Mo2RuTe4 [P-1, no. 2], (001) slab, thickness t = 14.1 Å by HSEsol -> theoretical band gap 0.53 eV
Rb2HgGeSe4, (001) film, around 14 Å in thickness, indices relative to the ordered structure's axes, outermost Se exchanged for Te by N12 (remark: doubtful: the cells may differ in a second way, such as a distortion that only some of them made, so their differences needn't come from the stated change) -> electron affinity 3.38 eV